First-principles data

With harmonic transition-state theory on rev-vdW-DF2, we obtain for the reaction Mo(N(CH3)2)4* → Mo(N(CH3)2)3* + N(CH3)2* on Mo(110) precovered with 3.4 N(CH3)2 per nm² (surface cell area 1.75 nm²) (remark: this method missed its lab check on clean surfaces' barriers; may be too fast, as any rise to the separated fragments isn't counted) a log10 of the rate constant of the forward reaction in s⁻¹ at 200 °C of 8.9, a log10 of the rate constant of the forward reaction in s⁻¹ at 300 °C of 9.6, a log10 of the rate constant of the forward reaction in s⁻¹ at 400 °C of 10.1 and a decadic logarithm of the reactive sticking coefficient at 300 °C in the absence of blocking by the layer of -6.7.
With harmonic transition-state theory on RPBE//rev-vdW-DF2, we obtain for the reaction CH3C(O)O* + O* → CH2C(O)O* + OH* on Ru(10-11) a 200 °C forward rate constant per site at unit coverages, log10(k/s⁻¹) of -7.3, a 300 °C forward rate constant per site at unit coverages, log10(k/s⁻¹) of -4.1, a 400 °C forward rate constant per site at unit coverages, log10(k/s⁻¹) of -1.7 and a log₁₀(k_−1/s⁻¹), reverse step, per site with θ = 1 for each reacting adsorbate, T = 300 °C of 6.2.
With harmonic transition-state theory on rev-vdW-DF2, we obtain for the dissociation step *Rh(CH2CHCH2)3 → *Rh(CH2CHCH2)2 + *CH2CHCH2 on O/Rh(111) with 5.1 O atoms per nm² already on the surface (surface cell area 1.57 nm²) (remark: this method missed its lab check on clean surfaces' barriers; only an estimate, as no saddle converged; may be too fast, as any rise to the separated fragments isn't counted) a log10 of the rate constant of the forward reaction in s⁻¹ at 200 °C of 7.6, a log10 of the rate constant of the forward reaction in s⁻¹ at 300 °C of 8.5 and a log10 of the rate constant of the forward reaction in s⁻¹ at 400 °C of 9.1.